Calculated properties

1. dried amorphous SiO2 substrate with exposed, strained silicon sites and 1.4 × 10¹⁴ free OH groups per cm², surface Si atom (bonded to 3 O, and to Cl of the adsorbate; 1.5 Å below the adsorbate-free surface's top heavy atom) beside reacted Si2Cl6 (split into Cl5Si2 (on O) and Cl (on Si)), surface concentration Γ = 0.69 nm⁻²: r²SCAN on r²SCAN+rVV10 geometries (remark: one small patch, and a learned potential made the glass; the surface is metastable, as it has a lower form; other products may be lower) ground-state partial charge on Si from Bader analysis 3.17 e, Bader charge of Si with the core hole (hole charge included) 3.25 e